CaGe2S2 in R-3m
functional: r²SCAN+rVV10
crystallographic density Dx: 3.45 g/cm³
E_hull (compound itself excluded from the hull): 33 meV atom⁻¹
cohesion energy: 4.39 eV per atom
density of states at the Fermi level: 0.01 per eV per atom

Pb2GaSbO6 in R3
functional: r²SCAN
crystallographic density Dx: 6.92 g/cm³
E_hull (compound itself excluded from the hull): 2 meV atom⁻¹
cohesion energy: 4.39 eV per atom